Computed values

| formula | space group | system | theory | remark | result |
|---|---|---|---|---|---|
| tetragonal MgCoO2 | #123 | - | GGA-PBEsol | not the ground state | DOS within ~0.4 eV of EF 0.794 states/eV per atom; spin polarization near EF -61.89 %; largest local spin magnetic moment μ_spin 2.061 μ_B |
| tetragonal Ta4Ru2NiAl9 | #99 | - | GGA-PBEsol | - | DOS within ~0.4 eV of EF 0.680 states/eV per atom; shear modulus (VRH average) 65.46 GPa; isotropic Young's modulus in the Voigt–Reuss–Hill (VRH) scheme 173.4 GPa; C11 231.4 GPa; C12 132.7 GPa; C13 138.6 GPa |
| trigonal TaNbZr2Se6Te2 | #156 | at the lattice parameters of TaNbPt2Se6Te2 | rVV10 | - | DOS within ~0.4 eV of EF 0.451 states/eV per atom |
| D8m pentatungsten trisilicide | - | 12 GPa | optB86b-vdW | - | DOS within ~0.4 eV of EF 0.542 states/eV per atom |
| Ta2MnS2Se4 | P3m1 | spins ferromagnetic | MS-B86bl | - | DOS within ~0.4 eV of EF 0.526 states/eV per atom; spin polarization near EF 1.11 %; largest local spin magnetic moment μ_spin 3.245 μ_B |
| tetragonal Sc5MnPd4 | #123 | spin-polarized, FM | DFT-LDA | - | DOS within ~0.4 eV of EF 0.797 states/eV per atom; spin polarization near EF -22.41 % |
| monoclinic Ca2LaYGa4Si4 | #12 | at the lattice parameters of Ca2LaYAl4Si4 | SOGGA11 | - | DOS within ~0.4 eV of EF 0.405 states/eV per atom |
| cubic LuCu6N8 | #225 | at the lattice parameters of LuCu6O8 | HSE | - | DOS within ~0.4 eV of EF 0.167 states/eV per atom; spin polarization near EF -80.40 %; largest local spin magnetic moment μ_spin 0.477 μ_B |
| hexagonal HfWN2 | #174 | - | GGA-PBEsol | - | DOS within ~0.4 eV of EF 0.162 states/eV per atom |
| GePbC2 | P3m1 | - | r2SCAN+rVV10 | - | DOS within ~0.4 eV of EF 0.114 states/eV per atom |
| TaNb2WTe8 | P-6m2 | - | DFT-LDA | - | DOS within ~0.4 eV of EF 0.636 states/eV per atom |
| Cd6SSeTe4 | P-3m1 | - | GGA-PBEsol | - | DOS within ~0.4 eV of EF 0.309 states/eV per atom |
| monoclinic Hf3Ti2S5Se5 | #8 | (010) plane strained biaxially by -3% | vdW-DF-cx | - | DOS within ~0.4 eV of EF 0.229 states/eV per atom |
| cubic Ta3NbFe4Co4Ga4 | #215 | - | BEEF-vdW | - | DOS within ~0.4 eV of EF 0.559 states/eV per atom; spin polarization near EF 64.60 %; largest local spin magnetic moment μ_spin 0.598 μ_B |
| tetragonal Pt4Cu2InGa | #123 | - | GGA-PBEsol | - | DOS within ~0.4 eV of EF 0.292 states/eV per atom |
| La2NiSb | Pnma | - | optB88-vdW | - | DOS within ~0.4 eV of EF 0.811 states/eV per atom |
| Ni2N | Pbcn | - | HSE | - | DOS within ~0.4 eV of EF 0.441 states/eV per atom |
| tetragonal TaMnNiRh | #119 | +1.5% strain along the [001] axis, no transverse cell relaxation | GGA-PBEsol | - | DOS within ~0.4 eV of EF 0.846 states/eV per atom; largest local spin magnetic moment μ_spin 2.427 μ_B; strain energy Es 3.498 meV atom⁻¹; axial stress under uniaxial loading (tensile positive) 5.578 GPa |
| Au8Zn2In | C2/m | - | r²SCAN | - | DOS within ~0.4 eV of EF 0.265 states/eV per atom |
| orthorhombic V5Rh6Ni | #71 | - | r²SCAN | - | DOS within ~0.4 eV of EF 0.915 states/eV per atom |
| monoclinic Sn2Cu5S7 | #5 | - | WC | - | DOS within ~0.4 eV of EF 0.350 states/eV per atom |
| tetragonal Zr5Al3 | #140 | -2.25% strain along the [001] axis, no transverse cell relaxation | r²SCAN | doubtful: the average over energy may be far from the value at the Fermi level itself, and can even change the other way | DOS within ~0.4 eV of EF 1.022 states/eV per atom |
| monoclinic Sn3Si3C4Ge2 | #8 | - | GGA-PBEsol | - | DOS within ~0.4 eV of EF 0.185 states/eV per atom |
| Sn4SbAs2 | P1 | - | v2-sregTM | - | DOS within ~0.4 eV of EF 0.352 states/eV per atom |
| cubic BaPtPb | #198 | at the lattice parameters of BaPtGe | GGA-PBEsol | doubtful: the average over energy may be far from the value at the Fermi level itself, and can even change the other way | DOS within ~0.4 eV of EF 0.373 states/eV per atom |
| monoclinic Si5C | #10 | - | GFN1-xTB (tight binding) | - | DOS within ~0.4 eV of EF 0.177 states/eV per atom |
| rhombohedral Zr5S8 | #166 | - | WC | - | DOS within ~0.4 eV of EF 0.377 states/eV per atom |
| InGaSe2 | R-3m | - | r2SCAN-L | - | DOS within ~0.4 eV of EF 0.212 states/eV per atom |
| monoclinic Ti4CoS8 | #12 | - | DFT-LDA | - | DOS within ~0.4 eV of EF 0.447 states/eV per atom; spin polarization near EF -4.23 %; largest local spin magnetic moment μ_spin 0.478 μ_B |
| orthorhombic Fe3Al2Si4 | #63 | - | SG4 | - | DOS within ~0.4 eV of EF 0.315 states/eV per atom |
| rhombohedral Lu6TaO12 | #148 | - | SG4 | - | DOS within ~0.4 eV of EF 0.494 states/eV per atom |
| orthorhombic Nb2PdPtGe2 | #26 | - | GGA-PBEsol | - | DOS within ~0.4 eV of EF 0.620 states/eV per atom |